DFT results

Task: estimate the HSE result for C_O in alpha-quartz silica (P3_221) (most favourable atomic arrangement for each defect charge) (remark: energies and stresses disagree on it; not checked against measurements).
Answer: pressure coefficient of the transition level's height above the valence band (-1/-2) -45 meV/GPa and pressure coefficient of the transition level's depth below the conduction band (-1/-2) 150 meV/GPa

Q: What does HSE give for N_O in rhombohedral lanthanum aluminate (R-3c) (most favourable atomic arrangement for each defect charge) (remark: rough, as the host's stress is far from linear; not checked against measurements)?
A: The pressure coefficient of the transition level's height above the valence band (+3/0) is -24 meV/GPa and the pressure coefficient of the transition level's depth below the conduction band (+3/0) is 15 meV/GPa.